Simulation summary

According to r2SCAN, the (100) C2ClLa2 surface (C2/c, #15) (top layer half a layer of Cl, then La) has a WF of 3.34 eV.

At the r2SCAN level, the (100) CuIrS4Sn surface (Imma, #74) (top layer S, then CuIrS2) shows a WF of 6.03 eV.

According to r2SCAN, the (010) surface of La2Pt3Ge (Pmm2) (ending in LaPtGe over LaPt2) has a WF of 3.77 eV.

According to r2SCAN, the (0001) surface of CaSc2S3 (P-3m1) (ending in half a plane of Ca over S) has a WF of 3.06 eV.